[DFT-r2SCAN] AlVO4 in C2/m, Sn substituting for V, 1 in 6: lattice constant a = 11.79 Å, lattice constant b = 3.635 Å, lattice constant c = 6.404 Å, mean distance from the doped site to its 4 nearest neighbours = 1.984 Å, change in volume per atom = 2.695 %
[DFT-r2SCAN] OTi3Zn2 in P4_132: lattice constant a = 6.800 Å, density = 6.134 g/cm³, mean distance to the nearest neighbour = 2.248 Å, shortest distance between two atoms = 2.117 Å
[DFT-r2SCAN] As3Ga2In3Sb2 in F222, Fe on the Ga site, 1 in every 6 substituted: lattice constant a = 6.103 Å, lattice constant b = 6.102 Å, lattice constant c = 30.69 Å, mean distance from the doped site to its 4 nearest neighbours = 2.551 Å, change in volume per atom = -0.317 %
[DFT-r2SCAN] Sr2GeO4 in P21/m: lattice constant a = 5.741 Å, lattice constant b = 5.863 Å, lattice constant c = 6.964 Å
[DFT-r2SCAN] N5Ti2Zr3 in I4/mmm: lattice constant a = 3.164 Å, lattice constant c = 22.32 Å
[DFT-HSE06] Cs2CoSe2F in P-3m1: lattice constant a = 3.812 Å, lattice constant c = 11.65 Å, density = 5.684 g/cm³, mean distance to the nearest neighbour = 2.708 Å, mean distance from Se to its 3 nearest neighbours = 2.487 Å
[DFT-PBEsol] AgCuNi2Ru2 in Pm: lattice constant a = 2.550 Å, lattice constant b = 4.341 Å, lattice constant c = 7.038 Å, density = 10.64 g/cm³, mean distance to the nearest neighbour = 2.528 Å, mean distance from Cu to its 12 nearest neighbours = 2.587 Å
[DFT-r2SCAN] AgP2BiS6 in P-1, Se substituting for S (site 2 of 6), 1 in 24: lattice constant a = 6.477 Å, lattice constant b = 7.365 Å, lattice constant c = 9.830 Å, mean distance from the doped site to its nearest neighbour = 2.213 Å, change in volume per atom = 0.781 %
[DFT-r2SCAN] Mg4N12P6S in I-43m, Ag on the Mg site, dopant: Ag, 12.5%: lattice constant a = 8.305 Å, mean distance from the doped site to its 3 nearest neighbours = 2.271 Å, change in volume per atom = 0.722 %
[DFT-r2SCAN] MgRhZn in I4mm: lattice constant a = 3.131 Å, lattice constant c = 9.116 Å
[DFT-HSE06] sillimanite (Al2SiO5) in Pnma, Pt substituting for Al (6-fold site), 1 in 8: lattice constant a = 7.855 Å, lattice constant b = 5.821 Å, lattice constant c = 7.571 Å, mean distance from the doped site to its 6 nearest neighbours = 2.093 Å, change in volume per atom = 4.107 %
[DFT-r2SCAN] FeIrV6 in Pm-3, Co on the Fe site, 1 in every 4 substituted: lattice constant a = 4.692 Å, mean distance from the doped site to its 12 nearest neighbours = 2.621 Å, change in volume per atom = 0.023 %
[DFT-r2SCAN] CoO6ReSr2 in P2_1/c (remark: not the ground state): lattice constant a = 5.592 Å, lattice constant b = 5.563 Å, lattice constant c = 9.632 Å
[DFT-PBEsol] Cd6Pb2S3Se5 in Cm, Te on the S site (site 2 of 3), 1 in every 6 substituted: lattice constant a = 29.17 Å, lattice constant b = 4.352 Å, lattice constant c = 7.665 Å, mean distance from the doped site to its 4 nearest neighbours = 2.801 Å, change in volume per atom = 2.107 %
[DFT-r2SCAN] CsLiMgS2 in I-4m2: lattice constant a = 4.192 Å, lattice constant c = 14.17 Å
[DFT-HSE06] Ag2BeS4Sn in I-42m: lattice constant a = 5.253 Å, lattice constant c = 12.31 Å, density = 4.612 g/cm³, mean distance to the nearest neighbour = 2.278 Å, shortest distance between two atoms = 2.135 Å
[DFT-PBEsol] CoNi4Pt2, (100)-oriented film, film thickness ~8 Å, plane indexed on the ordered lattice: lattice constant a = 2.614 Å, lattice constant b = 7.574 Å, mean distance to the nearest neighbour = 2.466 Å, height between the outermost atoms = 7.644 Å
[DFT-r2SCAN] AsCu3S4 in P-43m, B on the As site, 1 in every 4 substituted: lattice constant a = 5.192 Å, mean distance from the doped site to its 4 nearest neighbours = 1.969 Å, change in volume per atom = -3.792 %
[DFT-r2SCAN] Ca3OSi in Pm-3m: lattice constant a = 4.696 Å
[DFT-r2SCAN] Ag2F6Ir in P-31m, Pb on the Ag site, dopant: Pb, 25%: lattice constant a = 5.766 Å, lattice constant c = 4.726 Å, mean distance from the doped site to its 6 nearest neighbours = 2.444 Å, change in volume per atom = 2.875 %
[DFT-PBEsol] K2NaNbO4 in I-4: lattice constant a = 5.718 Å, lattice constant c = 9.266 Å
[DFT-r2SCAN] Sr3Ir2Ga4 in C2/m: lattice constant a = 11.53 Å, lattice constant b = 4.442 Å, lattice constant c = 8.671 Å
[DFT-r2SCAN] C7GeSi8 in F-43m: lattice constant a = 9.031 Å
[DFT-r2SCAN] Ag2O4SiZn in Pc, S on the O site (site 1 of 4), 1 in every 16 substituted: lattice constant a = 5.544 Å, lattice constant b = 5.431 Å, lattice constant c = 8.826 Å, mean distance from the doped site to its nearest neighbour = 2.147 Å, change in volume per atom = 2.929 %